Computed values

| Formula | Case | Method | Remark | Result |
|---|---|---|---|---|
| reaction Rh(cod)(Cp)* + O* → Rh(cyclo[CH2CH2CHCHCH2CHCHCH])(Cp)* + OH* on Rh(211) precovered with 7.9 O per nm² | 1.78 nm² cell, cod: 1,5-cyclooctadiene | harmonic transition-state theory on rev-vdW-DF2 | this method missed its lab check on clean surfaces' barriers; the surface itself rearranges; the layer rearranges into a higher form than its reference, and a lower one may exist; an adsorbate's ring lies on the surface, and has nearly left its metal; the barrier may be too high, as the path starts above the reactants' lowest state; may be too fast, as any rise to the separated fragments isn't counted | log10 of the forward rate constant in s⁻¹ (200 °C, per site at unit coverages) 4.1; log10 of the forward rate constant in s⁻¹ (300 °C, per site at unit coverages) 6.1; log10 of the forward rate constant in s⁻¹ (400 °C, per site at unit coverages) 7.4 |
| H2(a) → 2 H(a) over Ir(111) predosed with I to 5.8 atoms/nm² | cell cross-section 1.03 nm^2 | harmonic transition-state theory on r2SCAN+rVV10//rev-vdW-DF2 | the same calculation in rev-vdW-DF2 missed its lab check on clean surfaces' barriers; an adsorbed state may be short-lived; only a state on top of the layer, and a chemisorbed one may have been missed; no saddle, as the path falls straight to the products | log10 of the forward rate constant in s⁻¹ (200 °C) 13.0; log10 of the forward rate constant in s⁻¹ (300 °C) 12.8; log10 of the forward rate constant in s⁻¹ (400 °C) 12.4 |
| the reaction HI* + Cl* → HCl* + I* on Ru(0001) precovered with 5.9 Cl per nm² | 1.02 nm² cell | harmonic transition-state theory on r2SCAN+rVV10//rev-vdW-DF2 | the same calculation in rev-vdW-DF2 missed its lab check on clean surfaces' barriers; the barrier may be too low, as DFT didn't follow the whole path; DFT didn't follow the whole path | log10 of the forward rate constant in s⁻¹ (200 °C, per site at unit coverages) 5.5; log10 of the forward rate constant in s⁻¹ (300 °C, per site at unit coverages) 6.7; log10 of the forward rate constant in s⁻¹ (400 °C, per site at unit coverages) 7.5; log10 of the backward rate constant in s⁻¹ (300 °C, per site at unit coverages) 2.4 |